Simulation summary

Task: estimate the DFT-r2SCAN result for tetragonal YRu2Zn2B (space group P4/mmm, tetragonal).
Answer: 4d orbital population per Y atom (occupied states) 2.1, DOS-weighted average of E − E_F over occupied Y 4d states -2.44 eV, 4d orbital population per Ru atom (occupied states) 7.6, DOS-weighted average of E − E_F over occupied Ru 4d states -2.30 eV, 3d orbital population per Zn atom (occupied states) 9.9 and DOS-weighted average of E − E_F over occupied Zn 3d states -7.06 eV

Task: estimate the DFT-r2SCAN result for trigonal SrIr2O6 (space group P-31m, trigonal).
Answer: 5d orbital population per Ir atom (occupied states) 6.4, DOS-weighted average of E − E_VBM over occupied Ir 5d states -4.26 eV, 2p orbital population per O atom (occupied states) 4.9 and DOS-weighted average of E − E_VBM over occupied O 2p states -4.17 eV